DFT results

compound  space group  theory  remark  ΔEf [eV atom⁻¹]
IrCuS4  No. 65  DFT-HSE06  doubtful: it relaxed to a cell whose proportions differ from the given one's by over 8%  0.1
CaPt3Si2  P6/mmm  RPA@r²SCAN  -  -0.8
MgGeZnSe3  P3m1  WC  -  -0.6
Mg2YIn3  Cmmm  MACE-MPA-0 (machine-learned potential)  -  -0.3
C18H10F2N2Te4  No. 2  rVV10  -  -0.1
Zr3Pd3Al2Ga  No. 38  WC  doubtful: it includes the strain energy of another functional's geometry  -0.8
MnNiTe2O8  No. 164  DFT-r2SCAN  -  -1.0
SrCoRh4P2  No. 71  PET-OMat-S (machine-learned potential)  -  -0.7
Nb3Mn5Co3Zn  No. 156  SevenNet-l3i5 (machine-learned potential)  -  -0.1
Rh2AuGe  Fm-3m  PBEsol+SOC  -  -0.2
C14H10In2Cl4O4  P-1  r²SCAN+D4  -  -0.5
Co2Pd5Cu  No. 139  MACE-MPA-0 (machine-learned potential)  -  0.0
PdCoIn4  No. 123  DFT-HSE06  -  -0.1
TiPtTe4  P-3m1  r²SCAN+D3(BJ)  -  -0.6
Au2CuTiTe4  No. 121  DFT-r2SCAN  -  -0.2
PbNb2S6  No. 162  SevenNet-l3i5 (machine-learned potential)  -  -0.8
Lu2TiNbO7  Cm  SCAN  doubtful: it includes the strain energy of another functional's geometry  -3.4
ZrPb  No. 63  DFT-PBEsol  -  -0.2
LaAuSTe  R-3m  rev-vdW-DF2  -  -1.3
Y4Co2Sn5  No. 12  SevenNet-0 (machine-learned potential)  -  -0.6
Ag2Al2SeS3  No. 5  PBEsol+D3  -  -0.8
NiAgCu5  R3m  SevenNet-l3i5 (machine-learned potential)  -  0.1
PbTa6C3Ge4  No. 160  DFT-r2SCAN  -  0.5
Ni2MnFe  Pmmm  DFT-PBEsol  doubtful  -0.1
Co4SSe3  Pmn21  DFT-PBEsol  -  -0.3
SnGe12Pb3  No. 6  PET-OMat-S (machine-learned potential)  -  0.1
Al2TaN3O  No. 71  DFT-r2SCAN  -  -0.6
SnHgSe2  No. 123  DFT-r2SCAN  -  -0.3
CsPbBr3  Cmcm  DFT-HSE06  -  -1.5
Y2MnPd4As3  P-4m2  DFT-PBEsol  -  -0.8
CoSbSe4  No. 12  r²SCAN+rVV10  doubtful: it includes the strain energy of another functional's geometry  -0.2
TlSe-type InGaTe2  -  MS-PBEl  -  -0.3